Simulation summary

monoclinic Hf2TiSe4Te2 (No. 8), 2D sheet, 2-layer by r2SCAN+D3(BJ) → density of states within about 0.2 eV of the Fermi level 0.211 states/eV per atom
tetragonal ZrCd (110) (No. 129), film thickness 8.7 Å by PBEsol → density of states within about 0.2 eV of the Fermi level 0.854 states/eV per atom
Pd3In2Sb, (110)-oriented slab, film thickness ~12 Å, plane indexed on the ordered lattice, Ga replacing the outermost In atoms by r2SCAN → density of states within about 0.2 eV of the Fermi level 0.449 states/eV per atom
ScHfN2 (P4/mmm), (110) surface, 6.7 Å film by PBEsol → density of states within about 0.2 eV of the Fermi level 0.213 states/eV per atom
tetragonal CeRu2P2 (No. 139) by r2SCAN+SOC → density of states within about 0.2 eV of the Fermi level 0.862 states/eV per atom
tetragonal Co2PtNi (No. 139) by PBEsol → density of states within about 0.2 eV of the Fermi level 1.089 states/eV per atom, mean Fermi velocity 3.080 10⁵ m/s, spin polarisation near the Fermi level -68.19 %, shear modulus (Hill average) 114.6 GPa, Young's modulus (Hill average) 297.1 GPa, elastic constant C11 340.0 GPa
Ca3ZnAl3Ge2 (P-62m), (10-10) surface, 18.1 Å film by optB88-vdW → density of states within about 0.2 eV of the Fermi level 0.380 states/eV per atom
tetragonal CaTi2Ir3 (No. 123) by OFR2 → density of states within about 0.2 eV of the Fermi level 0.523 states/eV per atom
CaRuCuSi2, (100) film, about 8 Å thick, with Sr for the outermost Ca by HSE06 → density of states within about 0.2 eV of the Fermi level 0.418 states/eV per atom
hexagonal ScPd2Ga (No. 194) by r2SCAN+D3(BJ) → density of states within about 0.2 eV of the Fermi level 0.598 states/eV per atom
orthorhombic IrCo (010) (No. 62), film thickness 8.4 Å by PBEsol → density of states within about 0.2 eV of the Fermi level 1.403 states/eV per atom, spin polarisation near the Fermi level -11.87 %, largest spin moment on one atom 1.486 μB
orthorhombic Mg3LaY2Ir3 (No. 38) by r2SCAN → density of states within about 0.2 eV of the Fermi level 0.490 states/eV per atom